Computed values

compound & space group & method & theoretical min. direct gap [eV] \\
\hline
CaSbI2 & P-3m1 & HSE06 & 1.24 \\